DFT results

Compound	System	Theory	Remark	Result
(OH)_Te in free-standing monolayer 2H-WTe2	-	HSE	the same atoms are lower as another defect; a lower bound, as the guest's own compounds aren't counted; not checked against measurements	E_form (neutral), W-rich, O from O2(g) and H from H2(g) -1.16 eV; E_form (neutral), Te-rich, O from O2(g) and H from H2(g) -0.97 eV
an α-In2Se3-type monolayer of In2Se3	at +1% biaxial strain, in a form with sixfold metals and the middle anion off-centre, on the polar form's lattice	GGA-PBEsol	not checked against measurements	ΔE relative to the polar phase 26.66 meV per 5-atom cell
C2/m β-Ga2O3 with 8.33% Ta-for-Ga substitution (3.2×10²¹ dopants per cm³)	periodic array of neutral dopants, site beside 6 O, at the undoped r2SCAN lattice, site symmetry m, no spin-orbit coupling	HSE06 on r2SCAN geometries	not checked against measurements; dopant states pin the Fermi level, so the carrier count is an estimate	calculated mean energy of the in-gap dopant band (majority spin, VBM = 0) 4.04 eV; calculated lower edge of the majority-spin in-gap impurity band relative to the VBM 3.78 eV; calculated energy above E_v of the top of the majority-spin impurity band in the band gap 4.14 eV; fractional occupancy f of the majority-spin impurity band within the gap 100 %; projection of the spin-up (majority) in-gap impurity band onto the Ta atom 78 %; contribution from the neighbours of Ta to the impurity band in the band gap (majority spin) 10 %
amorphous InGaZnO4 with 6.9 OH per nm²	band of the Si-H stretch of SiH3 bonded to O (the 3rd highest in wavenumber of 3 such; one mode per cell) at the reacting site before the step O-SiH3* + H2O → O-SiH2(OH)* + H2 (earlier: SiH3(NiPr2) binds at O-H and loses NiPr2 as HNiPr2), 1.2 nm² cell	rev-vdW-DF2	not checked against measurements; one small patch, and a learned potential made the glass	infrared intensity per cell for polarization perpendicular to the surface 1.4 km/mol
Si occupying an interstitial site under the Al-terminated (110) surface of gamma-TiAl	indices of the four-atom cell, 1.5 Si atoms/nm², most stable site 2.15 to 5 Å deep	r2SCAN+rVV10 on rescaled rev-vdW-DF2 geometries	the same calculation in rev-vdW-DF2 missed its lab check on pure metals; the slab may have a lower magnetic state; a whole plane shifted sideways, so it may depend on the slab's size; metastable, as a structure with a displaced host atom lies over 1 eV lower; reference state: metastable, as a structure with a displaced host atom lies lower	energy relative to adsorbed Si 2.97 eV
amorphous gallium zinc oxide with an atomic Ga:Zn ratio of 1:5	O atom (bonded to 1 Ga and 3 Zn; 2.79 Å from the defect) at an O vacancy holding two H (charge +2; as one H on metal and a hydroxyl; the missing O was bonded to 4 Zn; nearest metals Zn at 1.9 Å, Zn at 1.9 Å, Zn at 2.3 Å, Zn at 2.9 Å and Zn at 3.1 Å)	r²SCAN	not checked against measurements; a learned potential made the glass; without the cell's charged background, about 0.2 eV higher per unit of positive charge; with the core hole its sign may differ	O 1s binding energy shift in the initial-state approximation, relative to the O mean in the pristine film 0.67 eV; initial-state O 1s core-level binding energy shift relative to the same atom in the defect-free structure 0.65 eV
Al–P bond oxidation in AlCl2(H2O)-PH2 (AlP cluster model) by aqueous Br2	3 further explicit waters, etchant at 1 mol/L, multistep oxidation	r2SCAN-D4/SMD//B3LYP-D4	this method missed its lab check; includes the metal's uptake of water; the metal may hold too few waters	G_rel of the reactant complex (RC) at 25 °C, with the infinitely separated reactants set to zero -12.2 kJ/mol; Gibbs energy of the intermediate relative to the separated reactants (with the bond whole and no new group other than water on the metal after the oxidant has split, 25 °C) -250.9 kJ/mol; ΔG of TS2 vs. separated reactants (Al–P cleavage, 25 °C) -245.3 kJ/mol; ΔG_PC relative to isolated reactants (T = 25 °C) -273.9 kJ/mol
Bi at the coincidence heterointerface of Cu(111) on Si-terminated 3C-SiC(111)	substituting on the most open Cu site, one solute atom per 0.72 nm², matched at 13:9 surface cells, rotated by 13.9°, SiC strained by -1.4% and -1.4%	r²SCAN	not checked against measurements; an idealized interface, with no sites tried inside the SiC	impurity segregation energy with respect to the substitutional position in bulk Cu (negative = attractive) 0.01 eV